Relaxed structures from a DFT study of a C vacancy near the interface of nitrided SiO2 on the polar faces of 4H-SiC

They can include metastable forms and reference structures, such as a clean host or a free molecule. Learned potentials proposed many of the starting structures, and made any amorphous part.

A periodic cell (C82H3N13O62Si122, charge -1, net moment 1 μB), relaxed in r2SCAN:
282
Lattice="11.0972 0 0 -0.4268 11.089 0 -0.4669 -0.38 26.8402" pbc="T T T"
C 8 0.77 0.536
C 2.004 2.063 0.705
C 3.366 7.294 0.739
C 0.261 8.002 0.696
C 10.134 3.014 0.753
N 4.997 1.428 0.91
N 7.122 3.594 0.866
N 4.062 4.249 0.905
C 1.19 5.116 0.854
O 6.513 7.251 0.9
N 8.457 8.936 0.877
N 5.418 9.689 0.868
N 2.467 10.284 0.95
N 10.569 11.044 0.896
Si 5.77 4.752 1.019
N 9.174 5.929 0.957
Si 7.135 10.108 1.244
Si 9.738 1.208 1.292
Si 6.683 1.942 1.331
Si 5.085 8.012 1.321
Si 10.106 9.375 1.302
Si 1.586 0.357 1.382
Si 3.716 2.596 1.355
Si 0.759 3.378 1.402
Si 8.756 4.2 1.377
Si 2.926 5.535 1.427
Si -0.186 6.313 1.449
Si 8.089 7.281 1.411
Si 2.043 8.585 1.364
Si 4.144 10.83 1.371
C 5.85 4.919 3.093
C 9.689 1.197 3.195
C 6.709 1.916 3.216
C 3.701 2.638 3.245
C 8.821 4.15 3.248
C 4.987 7.864 3.202
C 1.999 8.55 3.249
C 10.145 9.303 3.215
C 7.137 10.096 3.176
C 1.587 0.427 3.262
C 0.741 3.384 3.273
C 2.877 5.607 3.284
C -0.128 6.342 3.3
C 7.994 7.144 3.262
C 4.142 10.796 3.258
Si 5.427 3.185 3.801
Si 7.527 5.396 3.824
Si 4.6 6.114 3.828
Si 8.847 10.545 3.832
Si 6.277 0.204 3.865
Si 3.292 0.925 3.893
Si 0.303 1.655 3.873
Si 8.402 2.414 3.853
Si 2.452 3.874 3.897
Si 10.536 4.613 3.888
Si 1.59 6.831 3.892
Si 9.697 7.6 3.893
Si 6.701 8.364 3.857
Si 3.711 9.069 3.872
Si 0.729 9.791 3.882
C 5.429 3.145 5.732
C 7.542 5.367 5.74
C 4.583 6.1 5.745
C 8.835 10.523 5.745
C 6.274 0.181 5.771
C 3.288 0.913 5.787
C 0.297 1.648 5.769
C 8.408 2.394 5.755
C 2.441 3.871 5.783
C 10.54 4.609 5.777
C 1.583 6.827 5.787
C 9.687 7.577 5.784
C 6.694 8.328 5.763
C 3.708 9.046 5.777
C 0.727 9.776 5.779
Si 1.58 0.412 6.39
Si 9.685 1.155 6.374
Si 6.698 1.911 6.379
Si 3.732 2.644 6.382
Si 0.729 3.377 6.388
Si 8.819 4.13 6.367
Si 5.848 4.865 6.377
Si 2.88 5.601 6.385
Si -0.132 6.341 6.393
Si 7.972 7.085 6.386
Si 4.993 7.818 6.393
Si 2.006 8.55 6.413
Si 10.114 9.298 6.4
Si 7.127 10.043 6.391
Si 4.14 10.771 6.404
C 1.58 0.403 8.276
C 9.684 1.144 8.261
C 6.7 1.904 8.285
C 3.733 2.643 8.274
C 0.731 3.376 8.278
C 8.82 4.13 8.255
C 5.845 4.859 8.285
C 2.878 5.601 8.278
C -0.136 6.344 8.278
C 7.976 7.079 8.293
C 4.989 7.81 8.297
C 2.002 8.546 8.318
C 10.114 9.297 8.3
C 7.123 10.033 8.293
C 4.137 10.764 8.306
Si 10.086 2.879 8.849
Si -0.123 -0.068 8.923
Si 7.98 0.669 8.916
Si 4.994 1.405 8.923
Si 2.032 2.119 8.873
Si 7.125 3.632 8.914
Si 4.143 4.365 8.929
Si 1.163 5.132 8.878
Si 9.262 5.84 8.915
Si 6.268 6.58 8.927
Si 3.286 7.314 8.945
Si 0.288 8.056 8.941
Si 8.407 8.806 8.925
Si 5.416 9.528 8.933
Si 2.426 10.27 8.945
C 2.04 2.101 10.742
C 10.08 2.871 10.706
C 1.162 5.139 10.749
C -0.116 -0.067 10.836
C 7.982 0.665 10.82
C 4.988 1.396 10.827
C 7.132 3.629 10.82
C 4.142 4.36 10.849
C 9.266 5.832 10.828
C 6.27 6.575 10.834
C 8.41 8.808 10.827
C 5.409 9.512 10.841
C 3.275 7.301 10.862
C 0.275 8.048 10.857
C 2.417 10.257 10.864
Si 0.727 3.366 11.147
Si 9.701 1.176 11.426
Si 6.695 1.903 11.432
Si 8.857 4.095 11.432
Si 7.985 7.077 11.434
Si 7.115 10.029 11.443
Si 1.584 0.423 11.495
Si 3.699 2.629 11.454
Si 5.859 4.851 11.473
Si 2.842 5.57 11.489
Si -0.128 6.307 11.485
Si 4.98 7.779 11.492
Si 1.979 8.522 11.489
Si 10.113 9.307 11.472
Si 4.135 10.753 11.457
C 0.726 3.351 12.875
C 9.718 1.194 13.33
C 6.677 1.904 13.307
C 7.989 7.081 13.306
C 7.107 10.031 13.334
C 3.681 2.631 13.37
C 8.89 4.073 13.364
C 5.896 4.85 13.396
C 2.82 5.524 13.441
C 4.961 7.742 13.425
C 1.957 8.502 13.385
C 10.107 9.328 13.391
C 4.13 10.728 13.354
C 1.583 0.435 13.497
C -0.142 6.274 13.451
Si 6.251 0.177 13.938
Si 0.35 1.858 13.899
Si 8.398 2.377 13.926
Si 2.205 3.755 13.892
Si -0.384 4.403 13.903
Si 7.65 5.354 13.93
Si 3.674 8.999 13.941
Si 8.804 10.572 13.934
Si 3.326 0.906 14
Si 5.415 3.143 13.989
Si 9.662 7.605 13.976
Si 6.691 8.288 13.971
Si 4.549 5.978 14.073
Si 1.552 6.743 14.096
Si 0.709 9.761 14.083
C 0.725 3.317 15.197
H 6.706 8.291 15.453
O 3.633 0.975 15.628
O 8.384 2.194 15.571
O 7.921 5.485 15.552
O 3.47 8.945 15.571
O 8.567 10.74 15.575
N 6.305 0.411 15.688
O 4.569 5.681 15.724
N 9.476 7.802 15.699
N 5.375 3.102 15.755
N 0.723 9.434 15.84
N 1.601 6.792 15.887
Si 7.93 0.749 16.187
Si 5.056 1.461 16.286
H 0.71 3.291 16.287
Si 2.116 8.43 16.306
Si 8.959 6.339 16.455
O 10.329 5.454 16.71
Si -0.64 8.801 16.733
Si 5.016 4.48 16.753
Si 0.573 6.263 17.215
O 7.96 0.811 17.77
O 3.902 3.904 17.838
O 6.141 5.099 17.764
O 8.218 6.736 17.812
O -0.01 7.691 17.754
O 2.569 8.363 17.837
O 4.898 1.493 17.903
O 9.788 9.729 17.886
Si 6.889 6.269 18.598
O 1.061 5.641 18.663
O 5.92 7.564 18.747
Si 3.985 2.554 18.754
O 0.211 0.687 18.99
O 2.507 1.942 18.993
Si 7.579 0.298 19.242
O 5.98 10.261 19.218
O 1.998 10.372 19.331
Si 9.975 10.46 19.319
Si 2.416 8.81 19.367
Si 1.708 0.708 19.628
Si 5.492 8.784 19.729
O 8.496 10.747 19.856
O 7.468 5.729 20.009
O 3.9 8.743 20
O 7.317 1.637 20.1
Si 0.658 6.325 20.125
O 1.362 7.817 20.115
O 4.637 2.759 20.207
O 10.13 6.087 20.393
O -0.4 9.799 20.654
O 8.905 3.693 20.899
Si 8.758 5.331 20.92
O 6.209 8.471 21.118
O 1.521 0.775 21.25
Si 7.871 2.517 21.355
O 1.348 5.651 21.432
Si 5.104 2.502 21.731
O 6.535 3.246 21.95
Si 0.275 10.61 21.921
O 5.418 0.948 22.111
O 8.526 1.494 22.429
O 8.359 5.697 22.444
O 7.933 9.886 22.404
Si 6.628 8.954 22.58
O 3.931 2.987 22.703
O 10.628 0.041 22.886
O 1.32 9.788 22.858
Si 1.469 5.747 23.043
Si 9.038 0.094 23.082
O 5.456 9.775 23.321
O 6.842 7.63 23.423
Si 5.336 0.18 23.542
O 2.666 6.739 23.515
O 1.832 4.275 23.571
O 0.096 6.219 23.751
Si 7.643 6.295 23.771
O 3.78 0.125 23.894
Si 3.168 3.5 24.027
Si 2.135 10.218 24.216
O 6.677 5.288 24.596
O 8.645 -0.049 24.655
O 6.185 0.903 24.736
O 4.203 4.431 24.802
O 8.82 6.77 24.752
Si 3.219 7.355 24.909
O 2.83 8.924 24.889
O 2.631 2.342 25
Si 10.25 6.135 25.073
O 1.559 -0.02 25.172
O -0.041 2.113 25.186
O 4.76 6.936 25.214
O 8.33 2.38 25.261
O 10.01 4.524 25.365
Si 7.633 0.902 25.509
Si 5.314 5.376 25.519
Si 1.408 1.532 25.678
Si 9.775 2.951 25.769
O -0.204 7.216 26.127
O 2.468 6.702 26.196
H 0.793 4.733 26.606

A periodic cell (C82H3N13O62Si122, charge -2), relaxed in r2SCAN:
282
Lattice="11.0972 0 0 -0.4268 11.089 0 -0.4669 -0.38 26.8402" pbc="T T T"
C 8.002 0.779 0.566
C 2.011 2.066 0.722
C 3.349 7.27 0.706
C 0.241 7.988 0.709
C 10.117 2.997 0.808
N 5.454 9.703 0.823
N 5.008 1.437 0.936
N 4.083 4.259 0.92
C 1.176 5.101 0.891
N 8.43 8.929 0.883
N 2.478 10.28 0.948
N 10.57 11.026 0.915
N 7.081 3.661 1.008
N 9.157 5.916 1.004
Si 5.717 4.981 1.147
Si 7.074 10.076 1.24
Si 9.733 1.186 1.314
Si 2.071 8.571 1.324
Si 10.081 9.35 1.302
Si 4.211 10.771 1.34
Si 1.602 0.341 1.379
Si 6.674 1.985 1.364
Si 3.747 2.604 1.361
Si 0.753 3.366 1.428
Si 8.716 4.206 1.427
Si 2.941 5.527 1.433
Si 7.927 7.281 1.395
Si 5.294 7.384 1.385
Si -0.216 6.298 1.469
C 9.694 1.161 3.225
C 2.022 8.511 3.232
C 10.148 9.266 3.226
C 7.144 10.052 3.206
C 1.596 0.395 3.27
C 6.718 1.873 3.26
C 3.717 2.605 3.271
C 0.75 3.354 3.302
C 8.838 4.121 3.305
C 5.865 4.827 3.293
C 2.894 5.573 3.31
C -0.119 6.313 3.325
C 7.992 7.096 3.305
C 5.031 7.763 3.26
C 4.159 10.749 3.257
Si 3.752 9.009 3.838
Si 8.845 10.508 3.843
Si 6.29 0.157 3.874
Si 3.311 0.882 3.889
Si 0.311 1.623 3.884
Si 8.409 2.384 3.882
Si 5.446 3.128 3.875
Si 2.465 3.843 3.911
Si 10.546 4.585 3.916
Si 7.534 5.35 3.895
Si 4.618 6.048 3.903
Si 1.608 6.8 3.895
Si 9.693 7.561 3.904
Si 6.712 8.322 3.876
Si 0.747 9.75 3.871
C 6.288 0.151 5.795
C 3.302 0.884 5.798
C 0.31 1.622 5.788
C 8.421 2.369 5.791
C 5.437 3.099 5.798
C 2.454 3.844 5.809
C 10.558 4.585 5.809
C 7.565 5.344 5.808
C 4.586 6.067 5.815
C 1.597 6.803 5.802
C 9.702 7.556 5.806
C 6.71 8.301 5.799
C 3.727 9.014 5.776
C 0.742 9.749 5.782
C 8.85 10.498 5.767
Si 1.594 0.383 6.392
Si 9.697 1.128 6.388
Si 6.711 1.874 6.407
Si 3.74 2.61 6.405
Si 0.744 3.351 6.403
Si 8.837 4.105 6.396
Si 5.86 4.831 6.408
Si 2.887 5.574 6.41
Si -0.117 6.32 6.404
Si 7.989 7.064 6.412
Si 5.005 7.791 6.41
Si 2.025 8.524 6.41
Si 10.13 9.274 6.405
Si 7.139 10.014 6.406
Si 4.154 10.738 6.403
C 1.591 0.377 8.287
C 9.697 1.119 8.283
C 6.715 1.875 8.316
C 3.738 2.614 8.3
C 0.742 3.349 8.3
C 8.834 4.102 8.287
C 5.857 4.831 8.32
C 2.882 5.573 8.305
C -0.125 6.32 8.296
C 7.99 7.057 8.324
C 5 7.788 8.321
C 2.015 8.522 8.327
C 10.128 9.274 8.315
C 7.136 10.009 8.315
C 4.148 10.737 8.318
Si -0.11 -0.093 8.931
Si 7.993 0.642 8.933
Si 5.005 1.377 8.934
Si 2.041 2.091 8.886
Si 10.098 2.852 8.867
Si 7.137 3.605 8.933
Si 4.152 4.338 8.943
Si 1.17 5.107 8.892
Si 9.274 5.817 8.93
Si 6.279 6.556 8.941
Si 0.3 8.034 8.947
Si 8.42 8.784 8.938
Si 5.428 9.505 8.943
Si 2.438 10.246 8.949
Si 3.296 7.29 8.953
C 10.09 2.847 10.727
C -0.106 -0.087 10.849
C 7.994 0.644 10.842
C 4.997 1.375 10.842
C 2.047 2.079 10.758
C 7.143 3.607 10.841
C 1.168 5.116 10.764
C 9.276 5.811 10.846
C 8.42 8.789 10.844
C 4.151 4.338 10.866
C 6.28 6.555 10.851
C 3.284 7.281 10.874
C 0.284 8.028 10.87
C 5.419 9.493 10.856
C 2.427 10.238 10.874
Si 0.735 3.344 11.158
Si 9.713 1.154 11.44
Si 6.705 1.882 11.443
Si 8.868 4.074 11.443
Si 7.994 7.057 11.441
Si 1.593 0.404 11.5
Si 3.709 2.61 11.462
Si 5.869 4.831 11.48
Si 2.849 5.551 11.492
Si -0.118 6.287 11.491
Si 4.99 7.761 11.496
Si 1.989 8.505 11.492
Si 10.123 9.29 11.479
Si 7.125 10.008 11.456
Si 4.144 10.734 11.462
C 0.736 3.337 12.887
C 9.728 1.179 13.349
C 6.687 1.89 13.32
C 7.999 7.066 13.315
C 3.69 2.618 13.38
C 8.902 4.059 13.376
C 5.905 4.838 13.405
C 2.826 5.511 13.442
C 4.97 7.729 13.43
C 1.968 8.492 13.387
C 10.115 9.319 13.399
C 7.114 10.016 13.351
C 4.138 10.717 13.36
C 1.592 0.423 13.503
C -0.129 6.262 13.459
Si 6.258 0.164 13.946
Si 0.36 1.847 13.909
Si 8.407 2.365 13.938
Si 2.216 3.744 13.899
Si -0.373 4.391 13.912
Si 7.66 5.34 13.935
Si 3.685 8.989 13.941
Si 3.333 0.893 14.005
Si 5.425 3.132 13.994
Si 9.675 7.592 13.971
Si 6.7 8.272 13.98
Si 8.808 10.561 13.953
Si 4.553 5.968 14.066
Si 1.565 6.738 14.092
Si 0.719 9.752 14.081
C 0.738 3.309 15.21
H 6.713 8.269 15.463
O 3.633 0.968 15.633
O 8.386 2.192 15.583
O 7.934 5.469 15.557
O 3.485 8.944 15.569
O 8.559 10.74 15.595
N 6.302 0.405 15.695
O 4.552 5.678 15.713
N 9.494 7.794 15.69
N 5.379 3.1 15.761
N 0.735 9.436 15.836
N 1.62 6.798 15.879
Si 7.922 0.751 16.203
Si 5.055 1.457 16.287
H 0.724 3.284 16.299
Si 2.129 8.438 16.304
Si 8.966 6.34 16.45
Si 5.007 4.487 16.743
O 10.335 5.458 16.719
Si -0.627 8.793 16.718
Si 0.593 6.264 17.194
O 6.111 5.158 17.739
O 0.013 7.692 17.741
O 7.912 0.851 17.785
O 3.902 3.909 17.829
O 8.196 6.782 17.775
O 2.587 8.405 17.833
O 4.884 1.486 17.899
O 9.774 9.711 17.856
O 1.125 5.659 18.625
Si 6.853 6.343 18.552
Si 3.975 2.557 18.739
O 5.912 7.655 18.714
O 0.225 0.683 18.899
O 2.485 1.976 18.964
Si 7.586 0.358 19.282
O 5.984 10.323 19.304
O 2.022 10.416 19.34
Si 9.983 10.472 19.267
Si 2.43 8.851 19.364
Si 1.692 0.738 19.597
Si 5.496 8.828 19.76
O 8.524 10.794 19.81
O 7.413 5.812 19.964
Si 0.645 6.374 20.049
O 3.904 8.781 20.013
O 7.366 1.701 20.141
O 1.379 7.847 20.088
O 4.641 2.737 20.181
O 10.104 6.18 20.157
O -0.399 9.817 20.602
Si 8.765 5.481 20.8
O 8.854 3.847 20.874
O 1.442 0.837 21.205
O 6.196 8.451 21.151
Si 7.851 2.662 21.368
O 1.191 5.68 21.398
Si 5.063 2.516 21.726
O 6.466 3.319 21.925
Si 0.213 10.662 21.881
O 5.421 0.987 22.149
O 7.651 10.31 22.225
O 8.528 6.043 22.281
O 8.592 1.769 22.494
Si 6.594 9.139 22.548
O 3.803 2.942 22.616
O 10.528 0.065 22.806
O 1.258 9.867 22.827
Si 1.297 5.757 23.015
Si 8.96 0.288 23.053
O 5.319 9.77 23.299
O 1.683 4.261 23.458
O 2.448 6.792 23.47
O 7.23 8.021 23.463
Si 5.28 0.199 23.571
Si 7.7 6.498 23.586
O -0.073 6.186 23.746
O 3.718 0.173 23.895
Si 3.041 3.528 23.916
O 6.466 5.507 23.858
Si 2.057 10.277 24.202
O 4.072 4.57 24.526
O 8.609 0.008 24.613
O 6.15 0.882 24.765
O 4.687 7.104 24.817
Si 3.097 7.408 24.827
Si 5.262 5.565 24.945
O 8.666 6.555 24.854
O 2.668 8.958 24.877
O 2.562 2.426 24.98
Si 10.162 6.069 25.126
O 1.5 0.034 25.162
O -0.098 2.086 25.22
O 8.274 2.39 25.321
O 10.024 4.468 25.423
Si 7.597 0.898 25.556
Si 1.378 1.575 25.7
Si 9.732 2.92 25.835
O 2.539 6.639 26.138
O -0.261 7.174 26.13
O 5.74 5.134 26.388
H 0.784 4.72 26.643

A periodic cell (C82H3N13O62Si122, charge -2), relaxed in r2SCAN:
282
Lattice="11.0972 0 0 -0.4268 11.089 0 -0.4669 -0.38 26.8402" pbc="T T T"
C 8.014 0.758 0.563
C 3.431 7.225 0.632
C 2.009 2.047 0.729
C 0.273 7.944 0.674
C 10.109 2.963 0.83
N 5.485 9.729 0.762
N 5.006 1.415 0.932
C 1.181 5.061 0.869
N 8.441 8.889 0.892
N 2.491 10.246 0.927
N 10.575 10.992 0.906
N 7.055 3.674 0.984
N 4.1 4.206 0.991
N 9.171 5.89 1.023
Si 5.486 7.194 1.018
Si 7.082 10.044 1.227
Si 9.738 1.152 1.318
Si 6.67 1.948 1.348
Si 2.127 8.52 1.288
Si 10.093 9.309 1.286
Si 4.233 10.733 1.313
Si 1.61 0.303 1.358
Si 3.738 2.553 1.386
Si 0.751 3.338 1.435
Si 8.726 4.196 1.438
Si 2.94 5.505 1.394
Si 7.937 7.236 1.429
Si 5.708 4.822 1.464
Si -0.198 6.269 1.459
C 9.7 1.125 3.226
C 6.724 1.848 3.25
C 5.058 7.703 3.205
C 2.039 8.473 3.204
C 10.163 9.229 3.216
C 7.152 10.014 3.197
C 4.172 10.709 3.24
C 1.604 0.36 3.256
C 3.718 2.56 3.29
C 0.754 3.324 3.304
C 8.834 4.09 3.311
C 2.897 5.548 3.288
C -0.108 6.282 3.318
C 8.012 7.062 3.327
C 5.854 4.779 3.356
Si 3.786 8.949 3.793
Si 8.853 10.467 3.836
Si 6.299 0.117 3.86
Si 3.317 0.831 3.887
Si 0.32 1.587 3.88
Si 8.417 2.348 3.883
Si 5.438 3.063 3.913
Si 2.47 3.817 3.908
Si 10.553 4.557 3.916
Si 7.554 5.329 3.921
Si 4.607 6.053 3.906
Si 1.617 6.772 3.884
Si 9.707 7.531 3.907
Si 6.701 8.277 3.853
Si 0.764 9.712 3.853
C 6.295 0.124 5.786
C 3.307 0.85 5.797
C 0.318 1.592 5.785
C 8.426 2.339 5.792
C 5.443 3.066 5.814
C 2.46 3.818 5.806
C 10.561 4.558 5.809
C 7.566 5.314 5.818
C 4.588 6.038 5.817
C 1.604 6.775 5.795
C 9.711 7.527 5.809
C 6.715 8.273 5.793
C 3.737 8.982 5.758
C 0.752 9.718 5.771
C 8.858 10.466 5.762
Si 1.601 0.351 6.389
Si 9.704 1.096 6.386
Si 6.72 1.839 6.414
Si 3.739 2.578 6.408
Si 0.749 3.322 6.401
Si 8.842 4.075 6.401
Si 5.86 4.806 6.418
Si 2.89 5.548 6.411
Si -0.109 6.294 6.404
Si 7.993 7.043 6.412
Si 5.012 7.766 6.403
Si 2.037 8.498 6.399
Si 10.14 9.246 6.402
Si 7.145 9.983 6.399
Si 4.161 10.703 6.394
C 1.597 0.352 8.286
C 9.702 1.094 8.281
C 6.72 1.849 8.319
C 3.741 2.589 8.302
C 0.746 3.325 8.299
C 8.839 4.077 8.288
C 5.86 4.807 8.324
C 2.885 5.549 8.306
C -0.119 6.296 8.296
C 7.995 7.034 8.323
C 5.005 7.765 8.319
C 2.021 8.498 8.321
C 10.134 9.25 8.313
C 7.141 9.985 8.312
C 4.154 10.712 8.314
Si -0.104 -0.116 8.931
Si 7.999 0.617 8.935
Si 5.008 1.351 8.935
Si 2.044 2.066 8.887
Si 10.104 2.827 8.867
Si 7.142 3.581 8.935
Si 4.154 4.315 8.946
Si 1.174 5.083 8.892
Si 9.279 5.795 8.93
Si 6.283 6.536 8.941
Si 0.307 8.011 8.945
Si 8.425 8.762 8.937
Si 5.433 9.482 8.943
Si 2.444 10.221 8.947
Si 3.301 7.268 8.952
C 10.094 2.827 10.727
C -0.101 -0.105 10.85
C 7.997 0.625 10.844
C 5 1.356 10.845
C 2.051 2.059 10.76
C 7.146 3.588 10.842
C 1.172 5.097 10.764
C 9.28 5.793 10.845
C 8.423 8.771 10.844
C 4.153 4.319 10.868
C 6.282 6.537 10.85
C 3.287 7.262 10.874
C 0.288 8.009 10.869
C 5.423 9.476 10.858
C 2.432 10.219 10.875
Si 0.739 3.325 11.16
Si 9.717 1.136 11.442
Si 6.708 1.864 11.446
Si 8.873 4.056 11.442
Si 7.997 7.04 11.44
Si 1.598 0.385 11.503
Si 3.712 2.591 11.466
Si 5.872 4.814 11.48
Si 2.851 5.533 11.494
Si -0.114 6.269 11.492
Si 4.993 7.745 11.496
Si 1.992 8.487 11.494
Si 10.126 9.273 11.479
Si 7.128 9.991 11.46
Si 4.148 10.716 11.468
C 0.739 3.322 12.889
C 9.731 1.165 13.35
C 6.689 1.878 13.324
C 8.002 7.052 13.313
C 3.694 2.604 13.385
C 8.905 4.045 13.373
C 5.907 4.827 13.404
C 2.827 5.498 13.444
C 4.971 7.719 13.429
C 1.969 8.479 13.39
C 10.116 9.307 13.399
C 7.114 10.004 13.357
C 4.14 10.705 13.37
C 1.597 0.411 13.51
C -0.125 6.248 13.46
Si 0.363 1.833 13.912
Si 8.411 2.353 13.937
Si 2.218 3.73 13.902
Si -0.37 4.378 13.912
Si 7.663 5.326 13.934
Si 3.685 8.977 13.947
Si 6.258 0.155 13.958
Si 3.339 0.882 14.02
Si 5.427 3.124 13.998
Si 9.678 7.579 13.967
Si 6.702 8.258 13.981
Si 8.808 10.549 13.957
Si 4.555 5.96 14.061
Si 1.568 6.726 14.1
Si 0.718 9.74 14.082
C 0.739 3.296 15.211
H 6.715 8.25 15.464
O 8.393 2.189 15.581
O 7.939 5.454 15.555
O 3.481 8.935 15.575
O 8.556 10.737 15.599
N 6.302 0.409 15.708
O 3.643 0.969 15.651
O 4.552 5.685 15.707
N 9.496 7.78 15.683
N 5.381 3.107 15.766
N 0.727 9.431 15.839
N 1.621 6.794 15.89
Si 7.924 0.753 16.209
Si 5.061 1.469 16.309
H 0.724 3.273 16.301
Si 2.122 8.438 16.314
Si 8.97 6.328 16.445
Si 5.01 4.501 16.741
O 10.338 5.45 16.721
Si -0.637 8.784 16.715
Si 0.589 6.263 17.204
O 6.109 5.188 17.731
O 0.01 7.694 17.744
O 7.91 0.874 17.789
O 3.906 3.939 17.833
O 8.207 6.785 17.767
O 2.569 8.434 17.846
O 9.735 9.69 17.849
O 4.91 1.531 17.928
Si 6.859 6.368 18.542
O 1.105 5.66 18.642
O 5.945 7.701 18.699
O 0.269 0.653 18.801
Si 3.985 2.601 18.762
O 2.501 1.99 18.939
Si 9.993 10.486 19.232
Si 7.607 0.413 19.301
O 6.014 10.364 19.349
Si 2.445 8.861 19.386
O 2.058 10.433 19.398
Si 1.7 0.755 19.563
O 8.992 -0.212 19.81
Si 5.523 8.855 19.764
O 7.405 5.826 19.951
O 3.931 8.788 20.005
O 7.401 1.779 20.137
Si 0.633 6.387 20.063
O 1.407 7.839 20.113
O 4.587 2.829 20.23
O 10.086 6.268 20.178
O -0.385 9.842 20.57
Si 8.748 5.566 20.824
O 8.899 3.936 20.927
O 1.372 0.921 21.15
O 6.214 8.456 21.156
Si 7.88 2.742 21.369
O 1.136 5.632 21.404
Si 5.087 2.671 21.765
Si 0.19 10.726 21.841
O 6.509 3.446 21.891
O 5.436 1.138 22.169
O 7.581 10.402 22.182
O 8.442 6.199 22.264
O 8.586 1.835 22.508
Si 6.546 9.216 22.534
O 10.49 0.088 22.763
O 3.939 3.183 22.755
O 1.269 9.992 22.787
Si 8.93 0.333 23.026
Si 1.147 5.827 23.016
O 5.239 9.863 23.21
Si 5.26 0.295 23.549
O 1.818 7.208 23.469
O 7.197 8.169 23.527
O 1.939 4.577 23.621
Si 7.658 6.635 23.601
O -0.313 5.907 23.677
O 3.694 0.337 23.852
O 6.409 5.665 23.875
O 4.266 7.115 23.99
Si 3.202 3.714 24.099
Si 2.046 10.427 24.159
O 8.6 0.007 24.584
Si 2.858 7.571 24.651
O 6.14 0.879 24.783
Si 5.112 5.98 24.795
O 4.287 4.583 24.901
O 8.612 6.634 24.879
O 2.667 9.145 24.89
O 2.575 2.566 25.039
O 1.479 0.159 25.117
Si 10.065 6.029 25.13
O -0.083 2.188 25.225
O 8.254 2.362 25.344
O 9.866 4.472 25.528
Si 7.592 0.867 25.556
Si 1.391 1.672 25.706
Si 9.696 2.908 25.867
O 2.641 6.729 26.023
O -0.239 7.102 26.087
O 5.47 6.614 26.203
H 0.761 4.68 26.618
